DFT results

PBEsol ΔSCF on r2SCAN+rVV10 geometries predicts that a surface In atom (bonded to 4 O, and to F of the adsorbate; 1.2 Å below the adsorbate-free surface's top heavy atom) beside reacted MoF6 (split into F5MoO (with O from the slab, on In) and F (on In)) on fluorinated (111) surface of cubic bixbyite In₂O₃ with 3.4 bridging F atoms per nm² (θ = 0.56 nm⁻²) (remark: its lab check passed, but had no case like this; its calibration, in a metal, may not carry over; other products may be lower) has a binding energy Eb of the indium 3d5/2 level with respect to the vacuum level of the surface without adsorbates (calibrated to one measured line) of 450.14 eV.
PBEsol ΔSCF on r2SCAN+rVV10 geometries gives an In atom (in C2H6In; bonded to 2 C, and to 2 S of the surface) of the adsorbed product of the step S-H* + InMe3 → S-InMe2* + CH4 on Ge(100)(2×1) with 0.5 ML SH and 0.5 ML H paired on each dimer, with SH confined to one side of the row (θ = 0.78 nm⁻²) (remark: its lab check passed, but had no case like this; its calibration, in a metal, may not carry over; the product may have lower forms) a binding energy Eb of the indium 3d5/2 level with respect to the vacuum level of the surface without adsorbates (calibrated to one measured line) of 449.24 eV.